Compound, Space group, Case, Method, Remark, Result
Cs₂Mg₂PAs, "P4mm, tetragonal", -, GGA-PBEsol, -, "C33 23.05 GPa; C44 13.87 GPa; VRH Poisson's ratio 0.184; speed of sound (longitudinal, polycrystalline) 3.362 km s⁻¹; transverse elastic wave velocity in the polycrystal 2.093 km s⁻¹; elastic-constant Debye temperature TD 223.1 K"
Sc3Ru2Al, P4/mmm, -, PBEsol+SOC, doubtful: it includes the strain energy of another functional's geometry, ΔHf -0.54 eV/atom
NaGaAs (sodium gallium arsenide), "C2/m, monoclinic", -, HSE, without LO-TO splitting, highest optical phonon frequency at Γ 266 cm^-1
TiW2MoSi8, Cmmm, -, GGA-PBEsol, -, K0 206 GPa
LaYO3, P-3m1, at 2.5 GPa, GGA-PBEsol, -, "frequency of the lowest Γ-point optical mode (negative values denote imaginary frequencies) 76.66 cm^-1; average lattice thermal conductivity at 300 K 4.158 W m⁻¹ K⁻¹; κL (⊥ c, 300 K) 4.135 W m⁻¹ K⁻¹; c-axis κ_lat at 300 K 4.206 W m⁻¹ K⁻¹; average lattice thermal conductivity of the isotopically pure crystal at 300 K 4.160 W m⁻¹ K⁻¹"
CdSnSSe, R-3m, -, GGA-PBEsol, -, frequency of the lowest Γ-point optical mode (negative values denote imaginary frequencies) 48.81 cm^-1
MoSi2-type Au₂Al, "I4/mmm, tetragonal", -, PET-OMAD-S (machine-learned potential), -, volume per atom 16.1 Å³/atom
SrCa₃Sb₄N₄, "Cm, monoclinic", -, r²SCAN, -, calculated band-gap energy 0.00 eV
Pt₂Ni₂GeSi, "P4mm, tetragonal", -, r²SCAN-L, -, calculated band-gap energy 0.00 eV
Hf2S3Se, Pm, -, r²SCAN+rVV10, -, theoretical density 6.362 g/cm³; average nearest-neighbor distance 2.560 Å; lattice parameter a 5.989 Å; b-axis length 3.660 Å; length of lattice vector c 6.336 Å; lattice angle β of the conventional cell 90.12 °
KC (potassium carbide), "Immm, orthorhombic", -, PBE0, -, calculated smallest valence-to-conduction band gap at the same k-point 5.277 eV
Au-Ag compound Au₃Ag₄, "Immm, orthorhombic", uniaxial strain ∥ [010]: +1.2%, r²SCAN, -, DOS near EF (about ±0.2 eV) 0.228 states/eV per atom; E(ε) − E(0) 0.443 meV atom⁻¹; uniaxial stress (tension positive) 0.697 GPa
FeCu₄S₄ (iron copper sulfide), "I-42m, tetragonal", uniaxial strain ∥ [001]: +3%, r²SCAN, without LO-TO splitting, highest optical phonon frequency at Γ 362 cm^-1
Ta₂ZrC₃ (tantalum zirconium carbide), "P4/nmm, tetragonal", -, BLYP, -, volume per atom 12.2 Å³/atom
ZrNb2ReS8, P3m1, -0.8% biaxial strain in the (0001) plane, v2-sregTM, -, DOS near EF (about ±0.4 eV) 0.598 states/eV per atom; spin polarization near the Fermi level 1.89 %; highest spin moment of any atom 0.302 μB
1T-titanium diselenide, -, uniaxial strain ∥ [1-100]: -2.4%, r²SCAN, -, DOS near EF (about ±0.2 eV) 0.240 states/eV per atom; average Fermi velocity 3.650 10⁵ m/s